{"compound": "W", "space_group": "Im-3m", "method": "PBEsol", "density of states within about 0.2 eV of the Fermi level [states/eV per atom]": 0.461, "mean Fermi velocity [10⁵ m/s]": 8.064}
{"compound": "C3 Lu1 N1 Y7", "space_group": "R3m", "system": "under an applied pressure of 3 GPa", "method": "HSE06", "volume [Å³ per atom]": 21.3}